First-principles data

Compound & Case & Functional & Remark & vL along c at constant D [km/s] \\
\hline
GaN (wurtzite), Be content 25% and Si content 25% of cation sites & no applied stress, one SQS realization with cell contents Ga₂₄Be₁₂Si₁₂N₄₈ & r2SCAN meta-GGA & not checked against measurements & 9.31 \\
AlN (wurtzite), Zn content 12.5% and Ti content 12.5% of cation sites & no applied stress, one SQS realization with cell contents Al₃₆Zn₆Ti₆N₄₈ & r2SCAN+rVV10 & - & 9.44 \\
wurtzite AlN with Zn on 8.33% of the cation sites and Hf on 8.33% of the cation sites & (0001) film at +2% biaxial strain, one quasi-random Al40Zn4Hf4N48 cell & r2SCAN+rVV10 & not checked against measurements & 8.62 \\
AlN (wurtzite), Mg content 16.7% and Si content 16.7% of cation sites & (0001) film, in-plane biaxial strain -1%, a single quasi-random Al₃₂Mg₈Si₈N₄₈ configuration & r2SCAN meta-GGA & not checked against measurements & 10.95 \\
wurtzite ZnO:Li (8.33% of cation sites) with compensating O vacancies (4.17% of O sites) & no applied stress, one SQS realization with cell contents Zn₄₄Li₄O₄₆ & DFT-LDA & not checked against measurements & 6.29 \\
wurtzite GaN with 25% Er on the cation sublattice & no applied stress, one SQS realization with cell contents Ga₃₆Er₁₂N₄₈ & DFT-LDA & not checked against measurements & 6.15 \\
wurtzite Al0.75Sc0.25N with Zn on 4.17% of the cation sites and Zr on 4.17% of the cation sites & stress-free, one quasi-random Al32Sc12Zr2Zn2N48 cell & DFT (PBEsol) & - & 8.45 \\
wurtzite AlN with Sc on 33.3% of the cation sites, with the dopants filling whole columns along c & stress-free, Al32Sc16N48 cell & r2SCAN+rVV10 & - & 9.07 \\
GaN (wurtzite), Mg content 16.7% and Si content 16.7% of cation sites & (0001) film, in-plane biaxial strain 0%, a single quasi-random Ga₃₂Mg₈Si₈N₄₈ configuration & DFT (PBEsol) & not checked against measurements & 8.22 \\
wurtzite AlN with compensating vacancies on 4.17% of the cation sites and compensating vacancies on 4.17% of the N sites & stress-free, Al46N46 cell & DFT-LDA & - & 10.09 \\
wurtzite Al0.67Sc0.33N with Y on 8.33% of the cation sites & (0001) film at -2% biaxial strain, one quasi-random Al28Sc16Y4N48 cell & DFT (PBEsol) & not checked against measurements & 8.31 \\
wurtzite AlN with 16.7% Ga on the cation sublattice & no applied stress, one SQS realization with cell contents Al₄₀Ga₈N₄₈ & r2SCAN+rVV10 & - & 10.47 \\
wurtzite AlN with 8.33% In on the cation sublattice & (0001) film, in-plane biaxial strain -3%, a single quasi-random Al₄₄In₄N₄₈ configuration & DFT (PBEsol) & not checked against measurements & 10.63 \\
Zr-doped wurtzite Al₀.₇₅Sc₀.₂₅N with Zr on 6.25% of cation sites and charge-compensating vacancies on 2.08% of cation sites & (0001) film, in-plane biaxial strain +2%, a single quasi-random Al₃₂Sc₁₂Zr₃N₄₈ configuration & r2SCAN+rVV10 & not checked against measurements & 8.43 \\
wurtzite GaN with 41.7% Er on the cation sublattice & no applied stress, one SQS realization with cell contents Ga₂₈Er₂₀N₄₈ & r2SCAN+rVV10 & not checked against measurements & 5.41 \\
Al₀.₇₅Sc₀.₂₅N (wurtzite), Zn content 2.08% and Hf content 2.08% of cation sites & no applied stress, one SQS realization with cell contents Al₃₄Sc₁₂HfZnN₄₈ & HSE06 hybrid DFT & - & 8.96 \\